First-principles data

Calculations on MgY2GeSb (space group Pmc21) with DFT-PBEsol yield a theoretical density of 5.608 g/cm^3, an average nearest-neighbor distance of 2.861 angstrom, a lattice parameter a of 4.263 angstrom, a cell parameter along the b axis of 7.438 angstrom, a c-axis length of 7.406 angstrom and an average Ge nearest-neighbor distance of 2.794 angstrom.

With DFT-r2SCAN, we obtain for Sr4H7F (space group #215) a heat of formation of -1.09 eV/atom.

With HSEsol, we obtain for the (11-20) surface of SnSi5 (space group P3m1) (4.0 Å film, hydrogen-capped) a VBM depth below vacuum of 5.54 eV.

With RPBE, we obtain for YRe2SiB (space group #63) a heat of formation of -0.44 eV/atom.

Calculations on a neutral C interstitial in CsSrGa4H4 (space group P2/m) (40-atom cell, from the pure elements) with DFT-PBEsol yield a defect formation energy of 2.00 eV.

With HSE06@PBE, we obtain for a sheet of MgZnI4 (space group #10) (layer count 1) a computed band gap Eg of 2.97 eV.

With DFT-r2SCAN, we obtain for the In5NAs4(11-20) surface (space group #160) (8.5-Å-thick slab) (remark: doubtful: it includes the strain energy of another functional's geometry) a specific surface energy of 0.41 J/m^2.

Calculations on rutile (TiO2) with DFT-HSE06 yield a computed band gap Eg of 3.40 eV. In the lab, it shows a band gap of 3.0 eV (rutile, bulk).